NASICON-type SrZr₄(PO₄)₆ by r2SCAN => m_e* in the ab plane 34 m₀, m_e*[001] 6.2 m₀
Sc₂V₃Si₄ in P2₁/c by r2SCAN (remark: metallic, and in good metals electrons carry most of the heat) => K/G 1.26, v_l 8.04 km/s, transverse wave speed c_T 5.00 km/s, average sound velocity 5.51 km/s, Debye temp. 667 K, minimum lattice contribution to the thermal conductivity 1.7 W/(m·K)
Y₂IrSn₂ in C2/m by r2SCAN => computed band gap in the presence of spin-orbit coupling 0.00 eV
NaGaTeSe in Cc by r2SCAN+rVV10 => EFG V_zz (Na) 0.61 ×10²¹ V/m², (V_xx − V_yy)/V_zz at the Na site 0.86, unsigned quadrupole coupling constant (QCC) of Na 1.54 MHz, highest ν_NQR(Na) 0.860 MHz, EFG V_zz (Ga) 3.76 ×10²¹ V/m², (V_xx − V_yy)/V_zz at the Ga site 0.33
CuS in P6₃mc by r2SCAN => real part of the relative permittivity at 633 nm -5.6, imaginary part of the dielectric function at 633 nm 1.2
Bi₃InSe₆ in Cmc2₁ by r2SCAN+rVV10 => computed volume deformation potential of the minimum direct band gap 0.18 eV, hydrostatic bulk modulus 50.0 GPa
Y₂RuZn in P4/mmm by r2SCAN => B_0 83 GPa
Na5Tb4Si4O16F in I-4 by r2SCAN shifted to the HSE06 gap => n(0) 1.70, high-frequency dielectric constant ε_∞ 2.88, refractive index at 589 nm 1.71, birefringence in the long-wavelength limit 0.007, refractive-index anisotropy at 589 nm 0.007, V_d 62